First-principles data

## monoclinic AlSe (C2/m), isolated sheet, number of layers: 5
r2SCAN+D3(BJ) results
cleaving energy: 0.24 J/m²